First-principles data

compound; space group; system; method; remark; result
Au2Al2SeS3; Pm; -; HSE06+D3; -; "mean distance from S to its 3 nearest neighbours 2.292 Å; mean distance from Se to its 3 nearest neighbours 2.419 Å"
BaCaSr2Au8; C2/m; -; BEEF-vdW; doubtful: it includes the strain energy of another functional's geometry; formation energy -0.73 eV/atom
BeAgAuGeS4; I-4; -; DFT-HSE06; -; formation energy -0.40 eV/atom
Y3ScPt4; P4/mmm; -; DFT-r2SCAN; -; "density 11.20 g/cm³; mean distance to the nearest neighbour 2.946 Å; lattice constant a 3.430 Å; lattice constant c 13.77 Å; mean distance from the Pt site to its 14 nearest neighbours 3.172 Å"
Hg4BeS4Se; R3m; -; DFT-HSE06; -; formation energy -0.35 eV/atom
AgIn2AsS2; I-4m2; at 4 GPa; PBE0; -; calculated smallest direct gap 1.581 eV
Cs3LiMoWO8; P3m1; -; DFT (LDA); doubtful: it includes the strain energy of another functional's geometry; formation energy -2.39 eV/atom
HfGeO4; Cmmm; -; vdW-DF-cx; -; calculated smallest direct gap 1.625 eV
TiPtAg; P4/nmm; -; SG4; -; calculated band gap 0.00 eV
boron trichloride; P63/m; at 2 GPa; HSE06+D3; without LO-TO splitting; highest zone-center phonon frequency 958 cm-1
Mg2SeTe; I-42d; -0.75% biaxial strain in the (100) plane; evGW0@PBEsol; -; calculated smallest direct gap 3.633 eV
SnGeBi2Te5; R3m; -; rVV10; -; volume 34.7 Å³/atom
VTe2; P-6m2; +2% biaxial strain in the (0001) plane; rev-vdW-DF2+U+SOC; -; "largest spin moment on one atom 1.745 μB; largest orbital moment on one atom, in size 0.115 μB"
Mg2Pd3Si; R-3m; -; DFT-PBEsol; -; formation energy -0.72 eV/atom
NaRhSe2; R3m; -; DFT-PBEsol; -; "hole mass (harmonic mean over directions) 1.488 m_e; shear modulus (Hill average) 22.78 GPa; Young's modulus (Hill average) 60.59 GPa; elastic constant C11 120.0 GPa; elastic constant C12 45.72 GPa"
Cu2In2Te3S; C2; -; DFT-HSE06; -; calculated band gap 1.02 eV
MgCdZn2Te4; P-42m; -; DFT-PBEsol; -; elastic Debye temperature 192.1 K
BaY4Ca; P4/mmm; -; WC; -; lowest optical phonon at the zone centre (negative if imaginary) 40.26 cm⁻¹
WNbCSn; P-3m1; -; DFT-r2SCAN; -; "density 11.05 g/cm³; mean distance to the nearest neighbour 2.352 Å; lattice constant a 3.225 Å; lattice constant c 13.59 Å; mean distance from the W site to its 3 nearest neighbours 2.147 Å"
AgBi3O6; P2/m; on the lattice of CuBi3O6; DFT-HSE06; -; lowest optical phonon at the zone centre (negative if imaginary) 28.77 cm⁻¹
ZrSnSe3Te; P3m1; on the lattice of ZrTiSe3Te; HSE12; -; calculated band gap 0.00 eV
Mg2AuRh; Fm-3m; -; DFT (LDA); -; volume 15.2 Å³/atom
Sr2CaInN; P4/mmm; -; WC; -; lowest optical phonon at the zone centre (negative if imaginary) 74.80 cm⁻¹
Rb2MoCl4Br2; I4/mmm; -; r²SCAN+rVV10; -; largest spin moment on one atom 1.499 μB